Simulation summary

We ran HSE on Ru substituting for Al in wurtzite aluminum nitride (charge -2, spin 3/2, about C3v symmetry, nucleus: Al with 4 N at 1.82 to 1.93 Å, 2.91 Å from the atom with the most spin, mean of 3 alike) (remark: the isotropic part lacks core polarization) and found that its isotropic ²⁷Al hyperfine coupling a is 2.96 MHz and its axial ²⁷Al hyperfine coupling b (A∥ = a + 2b) is 0.66 MHz. When Ru at an interstitial site in corundum (aluminum oxide) (charge +1, spin 1/2, about Ci symmetry, nucleus: Al with 6 O at 1.84 to 1.97 Å, 3.67 Å from the atom with the most spin, mean of 2 alike) is calculated with r2SCAN on HSE06 geometries (remark: the isotropic part lacks core polarization), the isotropic ²⁷Al hyperfine coupling a is 1.57 MHz and the axial ²⁷Al hyperfine coupling b (A∥ = a + 2b) is 0.38 MHz.